Calculated properties

crystal; symmetry; system; theory; result
WMo; Fd3̄m, no. 227; -; DFT-r2SCAN; "unit-cell parameter a 6.321 Å; theoretical density 14.72 g cm⁻³; avg. NN distance r_NN 2.737 Å; shortest interatomic distance 2.737 Å"
CrPdAs(101̄0) slab; P6̄2m, no. 189; 5.6 Å film; DFT-PBEsol; "avg. NN distance r_NN 2.464 Å; height difference between the highest and lowest nuclei in the film 3.874 Å; shortest interatomic distance 2.430 Å"